According to DFT-HSE06, F on O's site next to interstitial H in monoclinic HfO2 [P21/c] (in its lowest form at each charge) (remark: not checked against measurements) has a lowest principal value of the elastic dipole (positive if it expands the crystal) (charge 0) of -2.3 eV, a middle principal value of the elastic dipole (positive if it expands the crystal) (charge 0) of 1.2 eV and a highest principal value of the elastic dipole (positive if it expands the crystal) (charge 0) of 6.1 eV.
At the LAK with a full core hole on r2SCAN geometries level, an O atom (of a hydroxyl; neighbours Ga at 1.97 Å (which has 4 O), In at 2.24 Å (5 O), Zn at 2.31 Å (5 O); H at 0.966 Å; 0.97 Å from the defect) at interstitial H (charge +1; as a hydroxyl; nearest metals Ga at 2.4 Å, In at 2.6 Å, Zn at 2.8 Å, Ga at 3.2 Å and Zn at 3.3 Å) in amorphous InGaZnO4 of low density (4.75 g/cm³) (remark: such values missed their lab check; a learned potential made the glass) shows a shift of the onset of the O K-edge absorption (relative to the same atom without the defect) of 0.97 eV and a shift of the centroid of the O K-edge absorption (relative to the same atom without the defect) of 0.49 eV.
At the optB88-vdW//rev-vdW-DF2 level, the AlCl3* + CuI* → AlCl3I* + Cu* step on the (001) surface of θ-CuAl2 with Al termination (remark: the same calculation in rev-vdW-DF2 missed its lab check) shows an activation barrier from the separately adsorbed reactants of 0.77 eV.
At the optB88-vdW//rev-vdW-DF2 level, cyclo-CH2CH2CH2CH2CH2 adsorbed on Ir(111) (remark: the same calculation in rev-vdW-DF2 missed its lab check on binding energies) shows a harmonic free energy of adsorption at 10 Pa (200 °C) of 0.45 eV, a harmonic free energy of adsorption at 10 Pa (300 °C) of 0.70 eV and a harmonic free energy of adsorption at 10 Pa (400 °C) of 0.94 eV.
According to HSE06 on r2SCAN geometries, an O atom (bonded to 2 In, 1 Ga and 1 Zn; 2.91 Å from the defect) at an O vacancy holding one H (charge -1; as H on metal; the missing O was bonded to 2 In and 2 Zn; nearest metals Zn at 2.0 Å, In at 2.3 Å, In at 2.4 Å, Ga at 2.5 Å and Zn at 2.6 Å) in amorphous 3:1:1 indium-gallium-zinc oxide (remark: such values missed their lab check; a learned potential made the glass; it may ionize in a larger cell; metals trap two of the electrons, and in HSE06 such forms are almost never as stable as charge +1) has a quadrupole coupling C_Q of ¹⁷O of -2.76 MHz.
At the rev-vdW-DF2 level, an ordered monolayer of the carboxylic acid C5H10O2 (R-COOH → RCOO* + ½ H2, R = butyl) on Co(0001) (clean surface) (Γ = 5.44 molecules nm⁻², 2/cell) (remark: not checked against measurements) shows a reaction energy per molecule (from the uncoated surface and the gas, negative if favourable) of -1.25 eV, a reaction energy per area (from the uncoated surface and the gas, negative if favourable) of -6.8 eV/nm² and a work function of the uncoated surface of 5.23 eV.
According to DFT-r2SCAN, SiGe (F-43m) with Al on 6.25% of the Si sites (1.5×10²¹ cm⁻³) (ordered alloy, periodic array of neutral dopants, at the undoped r2SCAN lattice, no spin-orbit coupling) (remark: the same calculation in HSE06 missed its lab check) has a calculated change in the band gap (undoped host with as many holes in jellium) of 0.032 eV, an optical effective mass (undoped host with as many holes in jellium) of 0.349 m_e and a unscreened plasma energy (undoped host with as many holes in jellium) of 2.41 eV.
According to rev-vdW-DF2//r2SCAN+rVV10, the reaction Zn(tfac)* + Htfac(g) → Zn(tfac)2* + H* (on O) (tfac = trifluoroacetylacetonate) at a top Zn atom (originally bonded to 3 O) on clean w-ZnO(10-10) (1.34 nm² slab cell) (remark: not checked against measurements; a state may be metastable; crowded by its periodic images) has a reaction energy of the ligand's uptake of -1.35 eV.
At the scalar-relativistic r2SCAN level, an isolated neutral Cs–Ir atom pair (lowest-energy electronic solution found, vs. two non-interacting atoms) (remark: not checked against measurements) shows an interaction energy (0.9 Å apart) of 533.0 eV, an interaction energy (1 Å apart) of 335.2 eV and an interaction energy (1.1 Å apart) of 211.3 eV.
At the DFT-r2SCAN level, S replacing Si at the Σ5 (210) symmetric tilt boundary about [001] in fluorite-structured NiSi2 (Si-site substitution, d = 1.3 Å from the GB plane, GB area per solute 1.30 nm²) (remark: not checked against measurements; the solute relaxes over 1 Å off that site) shows a segregation energy from a substitutional site in bulk NiSi2 (negative if bound) of -1.03 eV.
According to r2SCAN on r2SCAN+rVV10 geometries, a C atom (in a molecule with no bond to the surface; bonded to 2 H, N and C; one of 4 alike) of intact adsorbed Zr(NEtMe)4 on a-SiO2 with CH3 bonded to surface Si at 4.1 groups/nm² (θ = 0.69 nm⁻²) (remark: one small patch, and a learned potential made the glass) has a Bader charge of C (ground state) of 0.46 e, a Bader charge of C (with the core hole, counting its charge) of -0.71 e, an adsorbate's gain of Bader electrons with the core hole (which overstates the charge transfer) of 0.05 and a range of the initial-state C 1s shifts over the like atoms (highest less lowest) of 0.11 eV.
At the PBE0-D3(BJ)//ωB97X-D3(BJ) level, the product complex of the gas-phase ligand exchange Rh(cod)Cp + AlH3 → RhH(cod) + AlH2Cp (singlet; cod: 1,5-cyclooctadiene) (remark: not checked against measurements) shows an enthalpy at 298 K relative to the separated reactants of -98.9 kJ/mol.
At the HSE06 on r2SCAN geometries level, a Zn atom (bonded to 3 O; 3.81 Å from the defect) at an O vacancy (charge 0; the missing O was bonded to 2 Ga and 1 Zn; nearest metals Ga at 1.3 Å, Ga at 1.7 Å, Zn at 2.3 Å, Ga at 3.1 Å and Zn at 3.1 Å) in amorphous In-Ga-Zn oxide (In:Ga:Zn = 1:3:6) (remark: such values missed their lab check; a learned potential made the glass) shows a quadrupole coupling C_Q of ⁶⁷Zn of 56.4 MHz.
At the rev-vdW-DF2//r2SCAN+rVV10 level, the reaction HF(g) → HF(surface, split or whole) on HF-dosed β-Si3N4(0001) with 6.0 nm⁻² NH2 and 6.0 nm⁻² NH, at HF coverage 4.0 nm⁻² (1.50 nm² slab cell) (remark: not checked against measurements) shows a mean reaction energy (from zero up to this coverage) of -1.16 eV and a mean reaction energy (from 2.7 per nm² up to this coverage) of -1.22 eV.
At the r2SCAN+rVV10 level, single gallium adatom on suspended monolayer MoS2 (1H polytype) without defects (transition state for permeation through the layer) shows a distance from the sheet's mid-plane of 0.84 Å, a Bader charge of Ga of 0.84 e, a Hirshfeld moment of Ga of 0.07 μB, a net spin moment of 1 μB, a shortest Ga-S distance of 2.13 Å and a shortest Ga-Mo distance of 2.40 Å.
At the DFT-PBEsol level, polar orthorhombic HfO2 whose cation sites are 6.25% Y and 3.12% Ti, with 1.56% of the O sites vacant to compensate (fully relaxed, one Hf29Y2TiO63 special quasirandom structure (SQS), single-domain, x_1 along the long axis and x_3 along P, with P referenced to fluorite) (remark: not checked against measurements) shows a piezoelectric constant d33 of -1.6 pm/V, a piezoelectric constant d31 of -2.7 pm/V, a piezoelectric constant d32 of -1.8 pm/V, a piezoelectric constant d15 of -2.0 pm/V, a piezoelectric constant d24 of 8.7 pm/V and a piezoelectric constant d33,f of a clamped film (along c) of -3.06 pm/V.